Simulation summary

Experimentally, SiO2 (phase not stated) has an electron affinity of 0.9 eV.
Q: What does PBE give for an α-cristobalite silicon dioxide(001) slab in P4_12_12 (10.6-Å-thick slab)?
A: The electron affinity is 4.5 eV.

Task: estimate the WC result for a two-dimensional crystal of W2MoS6 in Cm (2-layer slab) (remark: doubtful).
Answer: electron affinity 4.1 eV